Computed values

r2SCAN meta-GGA run on Ca8Mg8(AsO4)7(SeO4)F8 in C2, (201) surface finished: surface energy per unit area = 0.70 J m-2